Computed values

Compound & Symmetry & Method & 5d-projected local density of states at the Fermi level per eV per samarium atom & 5d-projected local density of states at the Fermi level per eV per platinum atom & 4s-projected local density of states at the Fermi level per eV per gallium atom & 4p-projected local density of states at the Fermi level per eV per gallium atom \\
\hline
SmPtGa & Pnma & r2SCAN & 0.59 & 0.20 & 0.043 & 0.59 \\